{"formula": "Ca2Pt4Si3Sb", "sg": "P-4m2, No. 115", "xc": "DFT (r2SCAN)", "formation energy [eV per atom]": -0.90}
{"formula": "HgCl", "sg": "I4/mmm", "xc": "r²SCAN+rVV10", "formation energy [eV per atom]": -0.74, "experiment": "formation enthalpy -132.6 kJ/mol, or -0.6872 eV/atom (tetragonal, 298 K)"}
{"formula": "K4NaNi3F12", "sg": "Im-3m, No. 229", "xc": "r²SCAN+U", "formation energy [eV per atom]": -2.65}
{"formula": "LaAgAl4", "sg": "C2/m", "xc": "DFT (r2SCAN)", "formation energy [eV per atom]": -0.30}